Simulation summary

DFT (PBEsol) run on NbPtCu4 [F-43m], +2.4% biaxial strain in the (001) plane finished: density of states within about 0.2 eV of the Fermi energy = 0.609 states/eV per atom, E(ε) − E(0) = 14.42 meV atom⁻¹, mean biaxial stress (tension positive) = 7.399 GPa
rev-vdW-DF2 run on SnTaSe4 [P-3m1] finished: density of states within about 0.2 eV of the Fermi energy = 0.376 states/eV per atom